LDA predicts that the (11-20) surface of SrMgZn2 (R-3m) (4.6 Å film) has an electronic density of states near the Fermi level (within about 0.2 eV) of 0.698 states/eV per atom.